At the DFT-HSE06 level, Co at an interstitial site in c-boron monoarsenide (in the lowest form on its migration path) (remark: not checked against measurements) shows a relaxation volume (charge +1, Fermi level at the valence band top) of 11.0 Å³ and a relaxation volume (charge +1, Fermi level at the conduction band bottom) of 10.0 Å³.

At the DD-r2SCAN level, a vacancy of O next to a vacancy of Si in Si2N2O in Cmc21 (in its lowest form at each charge) (remark: the spin is unsure; not checked against measurements) shows a relaxation volume (charge 0) of 2.9 Å³.

According to DFT-r2SCAN, Si on Hf's site next to a vacancy of Hf in HfSiO4 in I41/amd (in its lowest form at each charge) (remark: not checked against measurements) has a relaxation volume (charge -2, Fermi level at the valence band top) of 7.7 Å³, a relaxation volume (charge -2, Fermi level at the conduction band bottom) of -0.2 Å³, a slope of the formation energy with tensile biaxial strain in the (001) plane (charge -2, Fermi level at the valence band top) of -16 meV/%, a slope of the formation energy with tensile strain under uniaxial stress along [100] (charge -2, Fermi level at the valence band top, minimum over orientations) of -53 meV/% and a slope of the formation energy with tensile strain under uniaxial stress along [100] (charge -2, Fermi level at the valence band top, maximum over orientations) of 38 meV/%.

At the DFT-r2SCAN level, a pair made of a F substitutional on C and a Mg substitutional on Si in 4H-carborundum in P6_3mc (in its lowest form at each charge) (remark: not checked against measurements) shows a relaxation volume (charge +1, Fermi level at the valence band top) of 9.2 Å³, a relaxation volume (charge +1, Fermi level at the conduction band bottom) of 9.6 Å³, a slope of the formation energy with tensile biaxial strain in the (001) plane (charge +1, Fermi level at the valence band top) of -264 meV/%, a slope of the formation energy with tensile strain under uniaxial stress along [100] (charge +1, Fermi level at the valence band top, minimum over orientations) of -138 meV/% and a slope of the formation energy with tensile strain under uniaxial stress along [100] (charge +1, Fermi level at the valence band top, maximum over orientations) of -86 meV/%.

According to DD-r2SCAN, Ti on Al's site next to Zr on Al's site in wurtzite AlN in P63mc (in its lowest form at each charge) (remark: not checked against measurements) has a relaxation volume (charge 0) of 13.6 Å³, a slope of the formation energy with tensile biaxial strain in the (001) plane (charge 0) of -472 meV/%, a slope of the formation energy with tensile strain under uniaxial stress along [100] (charge 0, minimum over orientations) of -174 meV/% and a slope of the formation energy with tensile strain under uniaxial stress along [100] (charge 0, maximum over orientations) of -165 meV/%.

According to DD-r2SCAN, O on C's site next to Sn on C's site in C in Fd-3m (in its lowest form at each charge) has a relaxation volume (charge -1, Fermi level at the valence band top) of 19.4 Å³, a relaxation volume (charge -1, Fermi level at the conduction band bottom) of 18.5 Å³, a slope of the formation energy with tensile biaxial strain in the (001) plane (charge -1, Fermi level at the valence band top, minimum over orientations) of -1095 meV/%, a slope of the formation energy with tensile biaxial strain in the (001) plane (charge -1, Fermi level at the valence band top, maximum over orientations) of -872 meV/%, a slope of the formation energy with tensile strain under uniaxial stress along [110] (charge -1, Fermi level at the valence band top, minimum over orientations) of -722 meV/% and a slope of the formation energy with tensile strain under uniaxial stress along [110] (charge -1, Fermi level at the valence band top, maximum over orientations) of -192 meV/%.

According to DFT-HSE06, a pair made of a Ta substitutional on Hf and a Zr vacancy in HfZrO4 (hafnium zirconate) in Pc (an ordered alloy, in its lowest form at each charge) (remark: not checked against measurements) has a relaxation volume (charge -1, Fermi level at the valence band top) of 1.2 Å³, a relaxation volume (charge -1, Fermi level at the conduction band bottom) of -0.5 Å³, a slope of the formation energy with tensile biaxial strain in the (001) plane (charge -1, Fermi level at the valence band top) of 100 meV/% and a slope of the formation energy with tensile strain under uniaxial stress along [100] (charge -1, Fermi level at the valence band top) of 79 meV/%.

At the DFT-HSE06 level, a pair made of a Sr substitutional on Hf and a Sr substitutional on Hf in polar orthorhombic hafnium(IV) oxide in Pca2_1 (in its lowest form at each charge) (remark: not checked against measurements) shows a relaxation volume (charge 0) of 27.5 Å³.